Calculated properties

1. TiNbV2N4 (P3m1): PET-OMat-S (machine-learned potential) polycrystalline shear modulus in the Voigt-Reuss-Hill approximation 72.81 GPa, polycrystalline Young's modulus (Hill) 198.1 GPa, elastic constant C11 322.9 GPa, elastic constant C12 247.0 GPa, elastic constant C13 120.7 GPa, elastic constant C33 505.7 GPa
2. monoclinic Ta2AlLaS8 (No. 8), -2% (001) biaxial strain: r2SCAN (remark: doubtful: it includes the strain energy of another functional's geometry) total energy per atom referenced to zero strain 3.227 meV/atom